Calculated properties

Calculations on a Nb atom occupying a Hf lattice site (Nb_Hf) in ordered Hf0.875Ti0.125O2 in P1 (Wyckoff position 1a (0.48, 0.48, 0.5)) with r²SCAN with HSE06 band edges yield an emission width at 300 K (hole capture at charge 0) of 0.53 eV. Calculations on a Nb atom occupying a Mo lattice site (Nb_Mo) in powellite (CaMoO4) with r²SCAN with HSE06 band edges (remark: further charges may be stable) yield an emission width at 300 K (electron capture at charge 0) of 0.68 eV. With HSE, we obtain for a Cl atom occupying an O lattice site (Cl_O) in ordered Hf0.5Ti0.5O2 in P-1 (Wyckoff position 2i (0.22, 0.08, 0.88)) an emission width at 300 K (hole capture at charge 0) of 0.65 eV. Calculations on an Al atom occupying a Si lattice site (Al_Si) in ordered Ge0.5Si0.5S2 in I-4 with r²SCAN with HSE06 band edges (remark: further charges may be stable) yield an emission width at 300 K (electron capture at charge 0) of 0.37 eV. Calculations on H in an interstitial position (H_i) in pyrite-type ZnO2 with r²SCAN with HSE06 band edges yield an emission width at 300 K (electron capture at charge 0) of 0.58 eV. Calculations on Li on Cd's site in MgCdTe2 in I-42d with r²SCAN+rVV10 with HSE06 band edges (remark: further charges may be stable) yield an emission width at 300 K (electron capture at charge 0) of 0.40 eV. With r²SCAN with HSE06 band edges, we obtain for a vacant O site (Va_O) in Ba2Zr7O16 in R-3 (18f lattice site located at 0.01, 0.29, 0.14) (remark: further charges may be stable) an emission width at 300 K (hole capture at charge +1) of 0.67 eV. With r²SCAN+rVV10 with HSE06 band edges, we obtain for interstitial Nb in NbOF3 in Cmcm (remark: further charges may be stable) an emission width at 300 K (hole capture at charge +4) of 0.75 eV. With r²SCAN with HSE06 band edges, we obtain for a Be atom occupying a B lattice site (Be_B) in Li3BS3 in Pnma an emission width at 300 K (electron capture at charge 0) of 0.61 eV. With r²SCAN with HSE06 band edges, we obtain for a vacant S site (Va_S) in BaPt2S3 in P4_12_12 (8b site (0.17, 0.26, 0.75)) (remark: further charges may be stable) an emission width at 300 K (electron capture at charge +1) of 0.29 eV. With r²SCAN+rVV10 with HSE06 band edges, we obtain for a Sb atom occupying a Sn lattice site (Sb_Sn) in Sr2SnS4 in Ama2 (remark: further charges may be stable) an emission width at 300 K (hole capture at charge -1) of 0.56 eV. Calculations on a F atom occupying a S lattice site (F_S) in ordered AgGaSe1.5S0.5 in C2 with r²SCAN with HSE06 band edges yield an emission width at 300 K (hole capture at charge -1) of 0.30 eV. Calculations on Cr on Y's site in gamma-Y2Si2O7 in P21/c with r²SCAN with HSE06 band edges yield an emission width at 300 K (hole capture at charge -1) of 0.84 eV. With HSE, we obtain for a N atom occupying an O lattice site (N_O) in bromellite (BeO) an emission width at 300 K (electron capture at charge 0) of 1.02 eV. Calculations on a native O interstitial (O_i) in Na2PdO2 in Immm with r²SCAN with HSE06 band edges (remark: further charges may be stable) yield an emission width at 300 K (hole capture at charge -1) of 0.42 eV. Calculations on H in an interstitial position (H_i) in Mg2V2O7 in P-1 with HSE yield an emission width at 300 K (hole capture at charge 0) of 0.78 eV.